According to RPBE on r2SCAN geometries, Mg on Ta's site in amorphous Ta50N32O18 (mean over sites) (remark: not checked against measurements; a learned potential made the glass; other atoms move most in some hops; sites were chosen for an easy hop of the host's atom) has an E_m into a neighbouring V_Ta of 0.34 eV and a Q − Q_self for the vacancy hop, with Ta as the self-diffusing atom (barrier difference less binding) of -1.33 eV. At the r2SCAN level, Ge_Ta in a-TaN (mean over sites) (remark: not checked against measurements; a learned potential made the glass; some hops don't start from their lowest state; some hops end in hardly any well; the glass settled further at some sites; sites were chosen for an easy hop of the host's atom) shows an E_m into a neighbouring V_Ta of 0.43 eV. At the RPBE on r2SCAN geometries level, Y on Ta's site in amorphous TaN (mean over sites) (remark: not checked against measurements; a learned potential made the glass; other atoms move most in some hops; some hops don't start from their lowest state; sites were chosen for an easy hop of the host's atom) shows an E_m into a neighbouring V_Ta of 0.25 eV and a Q − Q_self for the vacancy hop, with Ta as the self-diffusing atom (barrier difference less binding) of -2.22 eV. According to PBEsol on r2SCAN geometries, Ge_Ta in a-Ta₂N (mean over sites) (remark: not checked against measurements; a learned potential made the glass; only 1 site gave a value; sites were chosen for an easy hop of the host's atom) has an E_m into a neighbouring V_Ta of 0.14 eV. At the PBEsol on r2SCAN geometries level, Au_Ta in a-Ta₅₀Si₂₀N₃₀ (mean over sites) (remark: not checked against measurements; a learned potential made the glass; only 1 site gave a value; sites were chosen for an easy hop of the host's atom) shows an E_m into a neighbouring V_Ta of 0.98 eV and a Q − Q_self for the vacancy hop, with Ta as the self-diffusing atom (barrier difference less binding) of -1.26 eV. At the PBEsol on r2SCAN geometries level, Al_Ta in a-Ru₅₀Ta₅₀ (mean over sites) (remark: not checked against measurements; a learned potential made the glass; only 2 sites gave a value; sites were chosen for an easy hop of the host's atom) shows an E_m into a neighbouring V_Ta of 0.32 eV. At the PBEsol on r2SCAN geometries level, Re_Ta in a-Ru₅₀Ta₅₀ (mean over sites) (remark: not checked against measurements; a learned potential made the glass; only 2 sites gave a value; sites were chosen for an easy hop of the host's atom) shows an E_m into a neighbouring V_Ta of 1.67 eV. According to r2SCAN, W_Ta in a-Ru₃₇Ta₃₇N₂₆ (mean over sites) (remark: not checked against measurements; a learned potential made the glass; only 2 sites gave a value; sites were chosen for an easy hop of the host's atom) has an E_m into a neighbouring V_Ta of 1.67 eV. At the RPBE on r2SCAN geometries level, P_Ta in a-Ta₃₆Si₁₄N₅₀ (mean over sites) (remark: not checked against measurements; a learned potential made the glass; only 1 site gave a value; sites were chosen for an easy hop of the host's atom) shows an E_m into a neighbouring V_Ta of 1.75 eV. According to PBEsol on r2SCAN geometries, Na_Ta in a-TaC (mean over sites) (remark: not checked against measurements; a learned potential made the glass; some hops end in hardly any well; only 2 sites gave a value; sites were chosen for an easy hop of the host's atom) has an E_m into a neighbouring V_Ta of 0.54 eV. According to PBEsol on r2SCAN geometries, Li on Ta's site in amorphous Ta50Si20N30 (mean over sites) (remark: not checked against measurements; a learned potential made the glass; some hops end in hardly any well; only 2 sites gave a value; sites were chosen for an easy hop of the host's atom) has an E_m into a neighbouring V_Ta of 0.31 eV and a Q − Q_self for the vacancy hop, with Ta as the self-diffusing atom (barrier difference less binding) of -1.50 eV. At the PBEsol on r2SCAN geometries level, Mo_Ta in a-Ta₄N₅ (mean over sites) (remark: not checked against measurements; a learned potential made the glass; the electronic state varies in some hops; sites were chosen for an easy hop of the host's atom) shows an E_m into a neighbouring V_Ta of 1.03 eV and a Q − Q_self for the vacancy hop, with Ta as the self-diffusing atom (barrier difference less binding) of 0.39 eV.